DFT results

crystal & symmetry & case & method & result \\
\hline
Zr2Pt3 & I4/mmm & - & r2SCAN meta-GGA & E_f -1.16 eV atom⁻¹ \\
Be2Zn5S4Se3 & R3m & - & PET-MAD-S 1.6 (machine-learned potential) & softest optical mode frequency at q = 0 (negative if unstable) 36.54 cm-1 \\
NaCaIrH₆ (sodium calcium iridium hydride) & P4/nmm & under biaxial strain of -0.8% in the (001) plane & HSE06 hybrid DFT & mean atomic volume 10.5 Å³ per atom \\
HfZrVTe₆ (hafnium zirconium vanadium telluride) & Cm & antiferromagnetic order between adjacent (001) planes & HSEsol & total magnetic moment per atom 0.00 μ_B/atom \\